First-principles data

1. amorphous InGaZnO₄ with a low mass density of 5.24 g cm⁻³, O atom (bonded to 1 In and 3 Zn; 3.44 Å from the defect) at an O vacancy (charge 0; the missing O was bonded to 2 Ga and 1 Zn; nearest metals Zn at 1.4 Å, Ga at 1.7 Å, Ga at 2.8 Å, Ga at 3.6 Å and In at 3.7 Å): r2SCAN (remark: such values missed their lab check; a learned potential made the glass) C_Q(¹⁷O) 1.73 MHz, asymmetry parameter η of the electric field gradient tensor 0.61
2. alpha-quartz silica in #154, (Mg_Si + F_O) complex, charge 0, spin 1/2, about C1 symmetry, nucleus: O with 2 Si at 1.60 to 1.63 Å, 2.54 Å from the atom with the most spin: HSE06 (remark: HSE06, which gave the structure, may spread the hole too far) ¹⁷O A-tensor eigenvalue of smallest magnitude 6.98 MHz, intermediate-magnitude principal value of the ¹⁷O hyperfine tensor 7.14 MHz, ¹⁷O principal hyperfine coupling constant (largest in magnitude) -20.1 MHz, core contribution to the ¹⁷O Fermi contact term 7.31 MHz